{"formula": "amorphous oxide with a metal composition of In:Ga:Zn = 1:3:2", "case": "O atom (bonded to 1 In and 2 Ga; 2.83 Å from the defect) at an O vacancy (charge +2; the missing O was bonded to 3 Ga and 1 Zn; nearest metals Ga at 2.1 Å, Ga at 2.3 Å, Ga at 2.3 Å, Zn at 2.4 Å and Ga at 3.0 Å)", "xc": "r²SCAN", "remark": "not checked against measurements; a learned potential made the glass; without the cell's charged background, about 0.2 eV higher per unit of positive charge; with the core hole its sign may differ", "initial-state O 1s core-level shift (CLS) from the mean O binding energy in the defect-free film [eV]": 0.58, "initial-state O 1s core-level shift (CLS) from the same atom's binding energy in the pristine structure [eV]": 0.33}
{"formula": "reaction IrCl(CO)* → IrCl* + CO* on Si-terminated IrSi(011) (axes b < a < c) precovered with 2.5 Cl per nm²", "case": "periodic surface cell of 1.57 square nanometres", "xc": "r2SCAN+rVV10//rev-vdW-DF2", "remark": "the same calculation in rev-vdW-DF2 missed its lab check on clean surfaces' barriers", "ETS − E(separately adsorbed products) [eV]": 0.57, "change in transition-state energy from the clean surface, with both energies relative to the gas [eV]": 0.13}
{"formula": "TeO2 in non-crystalline form", "case": "reaction Te-O + NH3 → Te-NH2 + H-O of one molecule with one Te-O bond, at one 1.84 Å bond picked for a low transition state, with the attacked Te bonded to 4 O, and the leaving O to 1 Te", "xc": "r2SCAN+rVV10", "remark": "a learned potential made the glass; the attacked bond doesn't fully break", "zero-point energy correction to the transition-state energy relative to the free gas and the empty glass [eV]": 0.02, "ZPE correction to ΔE_rxn (relative to the separated gas molecule and glass) [eV]": 0.12}
{"formula": "wurtzite AlN", "case": "Zr substituting for Al neighboring Zr substituting for Al, charge -1, spin 1/2, about Cs symmetry, nucleus: Zr with 5 N at 2.11 to 2.62 Å, part of the defect and with the most spin", "xc": "DD-PBE0 on HSE06 geometries", "remark": "not checked against measurements", "⁹¹Zr quadrupole coupling constant CQ [MHz]": 30.6}
{"formula": "reaction Mo((CH3)3CN)2Cl2* → Mo(CH3C(CH2)(CH3)N)((CH3)3CN)Cl2* + H* on Mo(110) precovered with 3.4 C2H5 per nm²", "case": "periodic surface cell of 1.75 square nanometres", "xc": "harmonic transition-state theory on r2SCAN+rVV10//rev-vdW-DF2", "remark": "the same calculation in rev-vdW-DF2 missed its lab check on clean surfaces' barriers; it may split as it lands; may be too fast, as any rise to the separated fragments isn't counted", "log10(kf/s⁻¹) at 200 °C": 8.4, "log10(kf/s⁻¹) at 300 °C": 9.1, "log10(kf/s⁻¹) at 400 °C": 9.6}
{"formula": "amorphous In-Zn oxide (In:Zn = 5:1)", "case": "O atom (of a hydroxyl; neighbours In at 2.12 Å (which has 5 O), In at 2.21 Å (6 O); H at 0.993 Å; 0.99 Å from the defect) at interstitial H (charge +1; as a hydroxyl; nearest metals In at 2.6 Å, In at 2.7 Å, In at 2.8 Å, In at 2.9 Å and In at 3.1 Å), 1 eV broadening, energy scale calibrated to ZnO's measured peak", "xc": "r2SCAN with a full core hole", "remark": "such values missed their lab check; a learned potential made the glass", "X-ray absorption onset E_onset at the O K edge (0.25 Mb criterion) [eV]": 532.75, "center of gravity of the O K-edge absorption from 528 to 548 eV [eV]": 539.06, "position of the 1st of 2 absorption peaks at the O K edge [eV]": 534.5, "O K-edge absorption peak energy (2nd of 2 peaks) [eV]": 538.1}
{"formula": "Hf0.5Zr0.5O2:Na (6.25 cat%) in the monoclinic P21/c phase with compensating V_O on 4.69% of sites", "case": "σ = 0, single SQS configuration, Hf15Zr15Na2O61", "xc": "PBEsol", "remark": "not checked against measurements", "calculated E_gap (counting any defect levels) [eV]": 3.65}
{"formula": "cobalt at the coincidence-lattice interface between the (111) face of Rh and the (001) face of TiN", "case": "one solute atom per 1.00 nm², with TiN strained 2.4% and -0.8% to fit a 16:11 surface-cell match at 4.3° rotation", "xc": "r²SCAN", "remark": "not checked against measurements; an idealized interface, with no sites tried inside the TiN", "E_seg at the most favorable segregation site, relative to a substitutional site in bulk Rh (negative if bound) [eV]": -0.13}